Calculated properties

* β-phase Si3N4 (0001) surface with areal densities of 6.0 NH2/nm² and 6.0 NH/nm², band of the rock of NH2 bonded to Si (5 modes per cell) at the reacting site before the step N-H* + Hf(NEtMe)4 → N-Hf(NEtMe)3* + HNEtMe, in-plane cell area of 1.5 nm²: r2SCAN+rVV10 (remark: such values missed their lab check in r2SCAN+rVV10) band position in the harmonic approximation with the electric vector perpendicular to the surface 899 cm⁻¹, ω_harm (E ∥ surface) 877 cm⁻¹
* Cl-terminated α-cristobalite SiO2(101) (4.9 Cl nm⁻²), etch step (*O)2SiCl2 + Cl2(g) → (*O)SiCl3 + *OCl (Cl2 breaking the Si-O back bond; once the site has reacted with 1 HCl), simulation cell of 1.63 nm²: r2SCAN+rVV10 (remark: this method missed its lab check on barriers; a lower path may exist) ΔE‡ relative to the adsorbed reactants 2.65 eV, barrier height relative to the separated reactants 2.37 eV, reverse barrier height 1.15 eV, ΔE‡_overall (maximum of E_j − E_i with state j after state i) 2.65 eV
* gas-phase dissociative electron attachment e⁻ + La(SiMe3)Cl2 → LaCl2 + SiMe3⁻: B2GP-PLYP-D3(BJ)//ωB97X-D3(BJ) (remark: not checked against measurements) 0 K thermochemical threshold energy 1.59 eV
* chemisorbed O atom on cyclopentadienyl-modified Mo(321) (2.4 ligands/nm²), in-plane cell area 1.67 nm²: rev-vdW-DF2 (remark: the layer has a lower arrangement that the search missed) shortest O–Mo bond length between adsorbate and surface 2.02 Å
* Sn on the Si site at the (011) twin boundary in MnP-type NiSi, one solute per 0.66 nm² of boundary area: DFT-PBEsol (remark: not checked against measurements) energy change on moving the solute from a substitutional site in bulk NiSi to the most stable segregation site -0.12 eV
* B1 PbS, Ge_S defect, under the most favourable growth conditions for the dopant, Δμ_Ge = 0 eV and Δμ_S = -1.34 eV relative to the elemental phases: r2SCAN+rVV10 with HSE06 band edges (remark: a lower state may be missing; not checked against measurements) E_f(q = -1, E_F = E_VBM) 2.16 eV, E_f(q = -2, E_F = E_VBM) 2.36 eV, defect formation energy at mid-gap 1.56 eV
* Al8SbAs7 in F-43m, interstitial N, an ordered alloy: DFT-r2SCAN net atomic charge of N from Bader analysis, defect charge state +1 -2.01 e, net atomic charge of N from Bader analysis, defect charge state 0 -2.01 e, net atomic charge of N from Bader analysis, defect charge state -3 -2.47 e
* the aqueous cleavage of the Si-O bond of Si(OH)F2-OSi(OH)3 (a cluster model of SiO2) by HF with HCl, 3 further explicit waters, etchant at 1 mol/L, its parts already together, associative path: ωB97M-V/C-PCM//B3LYP-D4 (remark: this method missed its lab check) G_rel of the reactant complex (RC) at 25 °C, with the infinitely separated reactants set to zero 21.0 kJ mol⁻¹, first transition-state free energy referenced to the reactants at infinite separation (silicon–fluorine bond formation, 25 °C) 36.1 kJ mol⁻¹, free energy of intermediate 1 (adduct) at 25 °C with respect to the separated reactants 18.7 kJ mol⁻¹, ΔG‡(TS2, H transfer) measured from the separated reactants at 25 °C 29.8 kJ mol⁻¹, ΔG(separated reactants → adduct Int2) at 25 °C 28.4 kJ mol⁻¹, G(TS3, Si-O breaking) − ΣG(isolated reactants) at 25 °C 32.6 kJ mol⁻¹